Calculated properties

Crystal	Space group	System	Functional	Remark	Result
gas-phase dissociative electron attachment e⁻ + NbO(OH)(OiPr)2 → NbO(OiPr)2⁻ + OH	-	-	r2SCAN-D4//ωB97X-D3(BJ)	not checked against measurements	thermochemical threshold Eth(0 K) 4.36 eV
single molybdenum adatom at the B-type step edge, with its triangular microfacet, on palladium (111)	-	-	r2SCAN+rVV10	this method missed its lab check on barriers; the adatom is metastable, as it's lower once it enters or rearranges the surface; functionals disagree on its spin; the slab's magnetism may be an artefact	migration barrier on the upper terrace, by hopping 0.091 eV; migration barrier along the step bottom, by hopping 0.438 eV; interlayer hopping barrier Ea, upper step edge → lower terrace 0.741 eV; additional step-edge barrier for hopping down, taken as descent saddle energy minus terrace saddle energy 0.688 eV; exchange barrier for interlayer transport down the step, measured from the upper-edge site 0.002 eV; ES barrier for descent by exchange, E_saddle(step) − E_saddle(terrace) -0.051 eV
clean GaN(10-10)	-	surface Ga atom (bonded to 3 N, and to F of the adsorbate; 0.1 Å below the adsorbate-free surface's top heavy atom) beside intact adsorbed MoF6, surface coverage 1.01 nm⁻²	r2SCAN ΔSCF on r2SCAN+rVV10 geometries	its lab check passed, but had no case like this	XPS chemical shift of Ga 2p3/2 from the substrate component 0.46 eV; Ga 2p3/2 initial-state shift vs. the substrate line 0.17 eV; ΔBE_final(Ga 2p3/2) vs. substrate peak 0.29 eV
amorphous oxide of In and Ga in the atomic ratio 2:1	-	In atom (bonded to 7 O; 3.62 Å from the defect) at interstitial H (charge -1; as H on metal; nearest metals In at 2.0 Å, In at 2.0 Å, Ga at 3.0 Å, Ga at 3.2 Å and In at 3.5 Å)	r2SCAN	such values missed their lab check, which had only other elements; a learned potential made the glass; usually not the lowest form at this charge; includes a lasting rearrangement of the glass	¹¹⁵In quadrupolar coupling constant C_Q 110 MHz; EFG asymmetry parameter η 0.69
the reaction Mo(CH2CHCHCH2)3(g) + 3 H2(g) → Mo(s) + 6 C2H4(g)	-	-	r2SCAN+rVV10//rev-vdW-DF2	this method missed its lab check, putting depositions too far uphill	electronic contribution to the reaction energy 0.22 eV; free energy change of the reaction at 200 °C, 1 bar of each gas -1.79 eV; free energy change of the reaction at 300 °C, 1 bar of each gas -2.26 eV; free energy change of the reaction at 400 °C, 1 bar of each gas -2.71 eV
Ge-substituted InGaZnO4 (R3m, 25% of the Zn sublattice, 3.1×10²¹ cm⁻³)	-	crystal with separate Ga and Zn layers, neutral dopants in a periodic supercell, undoped r2SCAN lattice parameters, Cs site symmetry, without SOC	TASK on r2SCAN geometries	not checked against measurements; the host is distorted throughout the cell; the valence band edge is ill-defined	theoretical mean energy of the Ge s in-gap level relative to the valence band maximum 1.63 eV; theoretical lowest energy of the Ge-derived s level in the gap, relative to the valence band maximum 1.27 eV; theoretical energy of the top of the Ge s gap level above Ev 1.80 eV; Ge s defect-level occupancy in the gap 100 %; Ge share of the in-gap Ge s level 33 %
gaseous RuH(cod)Cl(CO)2	-	cod: 1,5-cyclooctadiene	ωB97X-D3(BJ)	-	μ 5.97 D
bixbyite In2O3	-	N–Ti complex (N_O–Ti_In), charge +1, spin 1/2, on the In site with 6 O at a mean 2.19 Å, about C1 symmetry, nucleus: O with 4 In at 2.14 to 2.23 Å, 2.87 Å from the atom with the most spin	r2SCAN on HSE06 geometries	this charge is never the stable one; in a test radical the isotropic part was over 25% off the all-electron value	¹⁷O isotropic hyperfine coupling constant -8.48 MHz; axial component of the ¹⁷O hyperfine tensor, (A∥ − A_iso)/2 -5.98 MHz
β-SiC	-	interstitial C (C_i), 3C polytype, charge +2, D2d symmetry, atom: the defect's C, with 1 C and 2 Si as neighbours	r2SCAN	-	on-site IFC along the stiffest principal axis (rest of the lattice fixed) 71.4 eV/Å²; intermediate principal value of the onsite force-constant tensor Φii (all other atoms clamped) 19.6 eV/Å²; smallest eigenvalue of the on-site force-constant matrix with all other atoms held fixed 7.84 eV/Å²
zircon-type HfSiO4	-	Si–vacancy complex (Si_Hf–V_Hf), C2-symmetric defect with net charge -4	r2SCAN	-	average Si–O bond length over 2 bonds to the defect Si 1.594 Å; total spin moment m_spin 0 μ_B
wurtzite ZnO doped with 8.33% Ca on the cation sites	-	Zn44Ca4O48 SQS (one configuration), (0001) film strained biaxially by 0%, homogeneous +P to -P or reverse switching through the layered hexagonal structure	r2SCAN+rVV10	not checked against measurements	ferroelectric switching energy barrier 219.2 meV per formula unit; end-point energy difference of the switching path (final minus initial) at fixed dopant arrangement 0.0 meV per formula unit; Ps = ΔP/2 along the c axis 80.7 μC/cm²
(0001) surface of fluorinated α-Al2O3, 15.3 F atoms/nm²	-	reaction Al* + 3 F* + 3 iPrOH(g) → Al vacancy + Al(OiPr)3(g) + 3 HF(g) at a top Al atom (originally bonded to 3 O and 3 F), periodic surface cell, 1.37 nm² in area	RPBE//r2SCAN+rVV10	r2SCAN+rVV10 missed its lab check on which materials etch	overall ΔE per removed atom 4.20 eV
AlN	-	Si–vacancy complex (Si_Al–V_N), overall spin moment 1 μB when the defect charge is +3, 0 μB when it is +2, metastable arrangement when it is +3	DD-r2SCAN	one charge is never the lowest (negative U); the pair isn't bound at some charges; such barriers missed their lab check, and real ones can be far lower	height of the crossing point above the initial-state minimum in the configuration coordinate diagram, hole capture at q = +2 0.01 eV; nonradiative hole capture barrier in the Marcus approximation, charge state +2 before capture 0.01 eV
gas-phase ligand-exchange reaction SiH3I + BH3 → SiH4 + BH2I	-	-	ωB97M-V//ωB97X-D3(BJ)	-	transmission coefficient κ (Eckart tunneling, highest TS, 100 °C) 1.1; transmission coefficient κ (Eckart tunneling, highest TS, 200 °C) 1; transmission coefficient κ (Eckart tunneling, highest TS, 300 °C) 1; transmission coefficient κ (Eckart tunneling, highest TS, 400 °C) 1
the gas-phase oxidative addition Pt(CH3)2(CO)2 + HBr → PtH(CH3)2Br(CO)2	-	-	CCSD(T)//ωB97X-D3(BJ)	the same calculation in ωB97M-V missed its lab check on transition metals' reaction enthalpies; the path may end in a higher isomer of the product	enthalpy change from reactants to products at 298 K -11.8 kJ mol⁻¹
Ni2Si	#62	S interstitial (S_i), in equilibrium with H2S and H2 at 1 bar each, compound phases excluded	RPBE on rescaled r2SCAN geometries	not checked against measurements; the small cell strains the interstitial, raising its energy	log₁₀ ceq (dissolved S atoms per host atom, T = 100 °C) -62.2; log₁₀ ceq (dissolved S atoms per host atom, T = 400 °C) -35.8; log₁₀ ceq (dissolved S atoms per host atom, T = 800 °C) -23.4
amorphous phase of In-Ga-Zn-O with 2:3:1 cation stoichiometry	-	In atom (neighbours O at 2.12, 2.12, 2.18, 2.19, 2.22 and 2.23 Å; nearest metal Ga at 3.14 Å; 2.6 Å from the defect) at interstitial H (charge +1; as a hydroxyl; nearest metals Ga at 2.5 Å, In at 2.6 Å, In at 2.8 Å, In at 2.8 Å and In at 3.1 Å)	r2SCAN ΔSCF	not checked against measurements; a learned potential made the glass; without the cell's charged background, about 0.2 eV higher per unit of positive charge	In 3d XPS binding energy shift vs. the mean over In atoms in the defect-free film 0.12 eV
gadolinium-doped tetragonal HfO2 (space group P42/nmc) with Gd on 6.25% of its cation sites and compensating vacancies on 1.56% of its O sites	-	-3% biaxial strain relative to the polar phase's (001) plane, lowest-energy orientation for this phase, one Hf30Gd2O63 SQS cell	PBEsol	the same calculation in r2SCAN+rVV10 missed its lab check	relative energy with respect to the ferroelectric Pca2_1 film 10.7 meV per formula unit
amorphous oxide of In and Zn in the atomic ratio 5:1	-	O atom (bonded to 3 In and 1 Zn at 2.11 to 2.23 Å), quenched sample no. 6, free of defects	r2SCAN	such values missed their lab check; a learned potential made the glass	¹⁷O NMR quadrupolar coupling parameter C_Q 3.03 MHz; EFG asymmetry parameter η 0.53
bare Rh(111)	-	ordered monolayer of C6H6O (R-OH → RO* + ½ H2, R = phenyl)	optB88-vdW on rev-vdW-DF2 geometries	not checked against measurements; a small difference, which magnifies errors; at one density or more, a ring has leant over, and binds through its carbons	ΔE_rxn per additional molecule for a coverage change from 3.22 to 4.02 nm⁻² (exothermic if negative) -2.4 eV; ΔE_rxn per additional molecule for a coverage change from 4.02 to 4.60 nm⁻² (exothermic if negative) 2.9 eV
pristine monoclinic HfO2(-111)	-	surface Hf atom (bonded to 6 O, and to N of the adsorbate; 1.0 Å below the adsorbate-free surface's top heavy atom; one of 2 alike) beside intact adsorbed SiH(NMe2)3, surface coverage 0.76 nm⁻²	PBEsol ΔSCF on r2SCAN+rVV10 geometries	its lab check passed, but had no case like this; its calibration, in a metal, may not carry over; less sure for a transition metal in a compound	EB(Hf 4f7/2) (adsorbate-free surface E_vac = 0, calibrated to one experimental line) 21.26 eV
diamond cubic Si	Fd-3m	interstitial Ru, neutral, 2 unpaired electrons, 1e20 defects/cm³	r2SCAN + T-matrix and Boltzmann transport	this method missed its lab check; leaves out scattering by the defect's spin or reorientation	lattice contribution to the thermal conductivity at 200 K 95.3 W m-1 K-1; lattice contribution to the thermal conductivity at 400 K 54.8 W m-1 K-1; lattice contribution to the thermal conductivity at 600 K 39.5 W m-1 K-1
hydroxylated α-quartz SiO2(10-10) with 7.6 vicinal Si–OH per nm²	-	band of the bend of OH bonded to Hf and Si (the lower in wavenumber of 2 such; one mode per cell) at the reacting site after the step O-H* + HfCl4 → O-HfCl3* + HCl, computational cell 1.3 nm² in area	r2SCAN+rVV10	the product may have lower forms	portion of the band attributable to the stated motion 72 %
amorphous oxide of In and Ga in the atomic ratio 3:1	-	O atom (bonded to 3 In and 1 Ga; 2.85 Å from the defect) at an O vacancy (charge +2; the missing O was bonded to 4 In; nearest metals In at 2.5 Å, In at 2.6 Å, In at 2.7 Å, In at 2.8 Å and Ga at 2.9 Å)	HSE06 on r2SCAN geometries	such values missed their lab check; a learned potential made the glass; the sign means little, as η is near 1	¹⁷O NMR quadrupolar coupling parameter C_Q 3.01 MHz
bilayer of α-In2Se3-type Al2Te3 (fourfold side down) sliding from AbBcA BaAcB to AbBcA CbBaC stacking	-	registry given bottom first, anions in caps	r2SCAN+rVV10	not checked against measurements; rough, as the gap is nearly or fully closed; a change to the β form may be easier than sliding	sliding barrier (out of AbBcA BaAcB stacking) 18.53 meV per unit cell; sliding barrier per area (out of AbBcA BaAcB stacking) 1.282 meV/Å²; sliding barrier (out of AbBcA CbBaC stacking) 16.88 meV per unit cell
W replacing Cu at the (112)[1-10] STGB in θ-CuAl2	-	solute on the Cu site 0.2 Å away from the interface plane, boundary area of 0.83 nm² per solute atom	r2SCAN	not checked against measurements	segregation energy E_seg (zero: solute substituting in bulk CuAl2, negative: bound) -0.73 eV
Li-Ti co-doped wurtzite AlN with 2.08% Li and 4.17% Ti on the cation sites	-	fully relaxed, one Al45Ti2LiN48 SQS, uniform switching through the layered hexagonal (P6_3/mmc) structure	LDA	not checked against measurements	ferroelectric switching energy barrier 144.2 meV per formula unit; end-point energy difference of the switching path (final minus initial) at fixed dopant arrangement -1.1 meV per formula unit; Ps = ΔP/2 along the c axis 133.6 μC/cm²
amorphous phase of In-Ga-Zn-O with 4:1:1 cation stoichiometry	-	In atom (with a share of the trapped electrons; neighbours O at 2.06, 2.18 and 2.20 Å; nearest metal In at 2.79 Å; 2.01 Å from the defect) at an O vacancy (charge 0; the missing O was bonded to 4 In; nearest metals In at 2.0 Å, In at 2.1 Å, In at 2.5 Å, In at 2.7 Å and Ga at 3.4 Å)	LAK ΔSCF on r2SCAN geometries	not checked against measurements; a learned potential made the glass	In 3d XPS binding energy shift vs. the mean over In atoms in the defect-free film -0.21 eV
amorphous GeS2	-	reaction Ge-S + HBr → Ge-Br + H-S of one molecule with one Ge-S bond, at one 2.21 Å bond picked as typical, with the attacked Ge bonded to 4 S, and the leaving S to 2 Ge at an angle of 98° to the bond	PBE0-D3(BJ) on r2SCAN+rVV10 geometries	the same calculation in r2SCAN+rVV10 missed its lab check on reaction energies; a learned potential made the glass; other bonds change too	energy of reaction from the separated gas molecule and glass, negative when energetically favored -0.12 eV
amorphous oxide of In and Zn in the atomic ratio 1:3	-	In atom (bonded to 5 O; to 6 O without the defect; 2.51 Å from the defect) at an O vacancy (charge +2; the missing O was bonded to 2 In and 2 Zn; nearest metals Zn at 2.1 Å, Zn at 2.5 Å, In at 2.5 Å, Zn at 2.9 Å and In at 2.9 Å)	LAK on r2SCAN geometries	such values missed their lab check, which had only other elements; a learned potential made the glass; includes a lasting rearrangement of the glass	¹¹⁵In quadrupolar coupling constant C_Q -218 MHz
F⁻-induced Si-N bond rupture with NH4⁺ present in the Si(CH3)(OH)2-NHSiH3 cluster model of SiCN in aqueous media	-	reactants plus 3 explicit H2O, preformed etchant complex conc. 1 M, associative mechanism	r2SCAN-D4/SMD//B3LYP-D4	this method missed its lab check	relative Gibbs energy of the pre-reactive complex (25 °C, separated reactants as zero) 11.9 kJ mol⁻¹; Gibbs free energy change at 25 °C from the separated reactants to transition state 1 (Si-F bond-forming step) 54.5 kJ mol⁻¹; ΔG(INT1, adduct) at 25 °C relative to separated reactants 40.1 kJ mol⁻¹; free energy of the hydrogen-transfer transition state TS2 with respect to the isolated reactants at 25 °C 50.8 kJ mol⁻¹; Gibbs free energy of the second intermediate (adduct) relative to the separated reactants at 25 °C 30.7 kJ mol⁻¹; free energy of the third transition state (Si-N bond breaking) with respect to the isolated reactants at 25 °C 31.1 kJ mol⁻¹
InP	-	substitutional Ta on the In site (Ta_In), lowest formation energy configuration for each q	r2SCAN	-	triply degenerate eigenvalue of the elastic dipole tensor (q = 0, > 0 for dilatation of the crystal) -2.0 eV